DD-PBE0 on HSE06 geometries gives Mg on In's site in bixbyite In2O3 (space group Ia-3) (charge 0, spin 1/2, on the In site with 6 O at a mean 2.19 Å, about C2 symmetry, nucleus: In with 5 O at 2.12 to 2.21 Å, 2.51 Å from the atom with the most spin, mean of 2 alike) (remark: a lower, rearranged state exists) a ¹¹⁵In nuclear quadrupole coupling constant of -116 MHz and a local spin population from Voronoi analysis of -0.001 electrons. r²SCAN on HSE06 geometries predicts that Vac_{In}-H_{i} in InGaZnO4 (IGZO) (space group P2/m) (Ga and Zn ordered in rows, charge -1, spin 1/2, on the In site with 6 O at a mean 2.19 Å, about Cs symmetry, nucleus: In with 6 O at 2.12 to 2.27 Å, 3.99 Å from the atom with the most spin, mean of 2 alike) has a ¹¹⁵In nuclear quadrupole coupling constant of -123 MHz and a local spin population from Voronoi analysis of 0.000 electrons.